First-principles data

With rev-vdW-DF2, we obtain for the reaction Ta((CH3)3CNH)(NH2)* → Ta((CH3)3CN)(NH2)* + H* on N-terminated ε-TaN(10-11) (remark: this method missed its lab check; the barrier may be too low, as DFT didn't follow the whole path) an activation barrier relative to the adsorbed reactant of 0.64 eV.
Calculations on the decomposition of adsorbed Ti(N(CH3)2)(NH3) to adsorbed Ti(NH3) and N(CH3)2 species on the N/Ti-terminated (100) surface of TiN with rev-vdW-DF2 (remark: this method missed its lab check; only an estimate, as no saddle converged; the top lies below the separated reactants or products) yield an activation barrier relative to the adsorbed reactant of 1.04 eV.
Calculations on CH2C(O)CHC* → CHC(O)CHC* + H* on Mo(110) with optB88-vdW//rev-vdW-DF2 (remark: the same calculation in rev-vdW-DF2 missed its lab check) yield an activation barrier relative to the adsorbed reactant of 0.89 eV.
With rev-vdW-DF2, we obtain for *CH3CH → *CH3C + *H on NiSi2(111) (Si-terminated) (remark: this method missed its lab check) an activation barrier relative to the adsorbed reactant of 1.56 eV.
Calculations on the reaction Zn(C2H5)(acac)* → Zn(acac)* + C2H5* on Ru(0001) (acac: acetylacetonate) with optB88-vdW//rev-vdW-DF2 (remark: the same calculation in rev-vdW-DF2 missed its lab check) yield an activation barrier relative to the adsorbed reactant of 0.28 eV and a transition-state energy referenced to the vapor-phase reactant of -2.18 eV.
Calculations on the reaction AlH2(iPr-amd)* → AlH(iPr-amd)* + H* on Co(0001) (iPr-amd: N,N'-diisopropylacetamidinate) with optB88-vdW//rev-vdW-DF2 (remark: the same calculation in rev-vdW-DF2 missed its lab check; the top lies below the separated reactants or products) yield an activation barrier relative to the adsorbed reactant of 0.04 eV and a transition-state energy referenced to the vapor-phase reactant of -2.10 eV.
With RPBE//rev-vdW-DF2, we obtain for the dissociation of adsorbed MoOCl3 into adsorbed MoOCl2 and Cl on Mo/Si-terminated tetragonal MoSi2(110) an activation barrier relative to the adsorbed reactant of 0.29 eV and a transition-state energy referenced to the vapor-phase reactant of -2.44 eV.
With optB88-vdW//rev-vdW-DF2, we obtain for the surface reaction Mo(HI)N(ads) → MoN(ads) + HI(ads) on Mo/N-terminated β-Mo2N(001) (remark: the same calculation in rev-vdW-DF2 missed its lab check) an activation barrier relative to the adsorbed reactant of 0.34 eV.
With r2SCAN+rVV10//rev-vdW-DF2, we obtain for CH2CHCHC* dissociation into CHCHCHC* and H* on the Si-terminated C49-TiSi2(021) surface (a < c < b) (remark: the same calculation in rev-vdW-DF2 missed its lab check) an activation barrier relative to the adsorbed reactant of 1.00 eV.
Calculations on the reaction Ta(CH3)2Cl2* → Ta(CH3)2Cl* + Cl* on Al-terminated Al3Ta(110) with r2SCAN+rVV10//rev-vdW-DF2 (remark: the same calculation in rev-vdW-DF2 missed its lab check) yield an activation barrier relative to the adsorbed reactant of 0.58 eV.
Calculations on hydrogen loss from adsorbed CH3CH2CH (CH3CH2CH* → CH3CH2C* + H*) on the Ni/Si-terminated NiSi(010) slab with bulk axes b < a < c with RPBE//rev-vdW-DF2 yield an activation barrier relative to the adsorbed reactant of 0.89 eV.
Calculations on the reaction SiBr3I* → SiBr3* + I* on Si-terminated tetragonal WSi2(112) with optB88-vdW//rev-vdW-DF2 (remark: the same calculation in rev-vdW-DF2 missed its lab check; an adsorbate has partly split) yield an activation barrier relative to the adsorbed reactant of 0.33 eV.
Calculations on the reaction Al(C2H5)(acac)* → Al(acac)* + C2H5* on Al/Ni-terminated NiAl(110) (acac: acetylacetonate) with rev-vdW-DF2 (remark: this method missed its lab check) yield an activation barrier relative to the adsorbed reactant of 0.83 eV.
Calculations on the reaction CH3C(CH2)CH3* → CH3C(CH)CH3* + H* on W(110) with rev-vdW-DF2 (remark: this method missed its lab check) yield an activation barrier relative to the adsorbed reactant of 0.44 eV and a transition-state energy referenced to the vapor-phase reactant of -1.27 eV.
With r2SCAN+rVV10//rev-vdW-DF2, we obtain for the reaction Rh(acac)3* → Rh(CH3C(O)CC(CH3)O)(acac)2* + H* on Al/Rh-terminated RhAl(110) (acac: acetylacetonate) (remark: the same calculation in rev-vdW-DF2 missed its lab check) an activation barrier relative to the adsorbed reactant of 0.89 eV and a transition-state energy referenced to the vapor-phase reactant of -0.49 eV.
With optB88-vdW//rev-vdW-DF2, we obtain for the reaction Al(N(CH3)2)3* → Al(N(CH3)2)2* + N(CH3)2* on Al/Sc-terminated Al3Sc(111) (remark: the same calculation in rev-vdW-DF2 missed its lab check) an activation barrier relative to the adsorbed reactant of 0.54 eV and a transition-state energy referenced to the vapor-phase reactant of -1.59 eV.
Calculations on CCCHO* → CCCO* + H* on Rh(211) with RPBE//rev-vdW-DF2 yield an activation barrier relative to the adsorbed reactant of 0.18 eV.
Calculations on the reaction Al(CH3)(Cp)* → Al(Cp)* + CH3* on Al/Co-terminated CoAl(110) with rev-vdW-DF2 (remark: this method missed its lab check) yield an activation barrier relative to the adsorbed reactant of 1.04 eV.
Calculations on the reaction SiF2I* → SiFI* + F* on Ru/Si-terminated CsCl-type RuSi(110) with rev-vdW-DF2 (remark: this method missed its lab check) yield an activation barrier relative to the adsorbed reactant of 1.21 eV.
With RPBE//rev-vdW-DF2, we obtain for the reaction Cu(acac)2* → Cu(CH3C(O)CHC(CH2)O)(acac)* + H* on Al-terminated θ-CuAl2(001) precovered with 1.6 acac per nm² (1.83 nm² cell, acac: acetylacetonate) (remark: the surface itself rearranges; the layer rearranges into a higher form than its reference, and a lower one may exist; it may split as it lands) an activation barrier relative to the adsorbed reactant of 1.38 eV.
Calculations on *CNH → *CN + *H on Mo3Si(110) (Si-terminated) with optB88-vdW//rev-vdW-DF2 (remark: the same calculation in rev-vdW-DF2 missed its lab check) yield an activation barrier relative to the adsorbed reactant of 0.94 eV.
With RPBE//rev-vdW-DF2, we obtain for the reaction cyclo[CH2CH2CH2CHCH]* → cyclo[CH2CH2CHCHCH]* + H* on Si-terminated TaSi2(10-12) an activation barrier relative to the adsorbed reactant of 0.79 eV and a transition-state energy referenced to the vapor-phase reactant of 0.77 eV.
With r2SCAN+rVV10//rev-vdW-DF2, we obtain for H2O* → OH* + H* on the Sc/Si-terminated ScSi(010) surface (lattice constants c < a < b) (remark: the same calculation in rev-vdW-DF2 missed its lab check) an activation barrier relative to the adsorbed reactant of 0.57 eV and a transition-state energy referenced to the vapor-phase reactant of -0.36 eV.
With rev-vdW-DF2, we obtain for the reaction MeCpH* → (MeCp)* + H* on Ir(211) (MeCpH: 1-methylcyclopentadiene) (remark: this method missed its lab check) an activation barrier relative to the adsorbed reactant of 0.70 eV and a transition-state energy referenced to the vapor-phase reactant of -2.70 eV.
Calculations on CH3CHCHC* → CH2CHCHC* + H* on Ni(111) with rev-vdW-DF2 (remark: this method missed its lab check) yield an activation barrier relative to the adsorbed reactant of 0.42 eV.
Calculations on CH2C(CH2)O* → CH2C(CH)O* + H* on Pt(111) with r2SCAN+rVV10//rev-vdW-DF2 (remark: the same calculation in rev-vdW-DF2 missed its lab check) yield an activation barrier relative to the adsorbed reactant of 1.06 eV.
Calculations on Pt(CH2CHCH)* dissociation into Pt* and CH2CHCH* on Si-terminated PtSi(011) (b < a < c setting) with r2SCAN+rVV10//rev-vdW-DF2 (remark: the same calculation in rev-vdW-DF2 missed its lab check) yield an activation barrier relative to the adsorbed reactant of 0.20 eV.
Calculations on CH3CHCHC* → CH2CHCHC* + H* on Si-terminated TiSi(210) (b < c < a) with RPBE//rev-vdW-DF2 yield an activation barrier relative to the adsorbed reactant of 1.22 eV.
Calculations on scission of CH3CC* into CH2CC* and H* on the (011) face of IrSi terminated by Si (axes b < a < c) with optB88-vdW//rev-vdW-DF2 (remark: the same calculation in rev-vdW-DF2 missed its lab check) yield an activation barrier relative to the adsorbed reactant of 1.13 eV.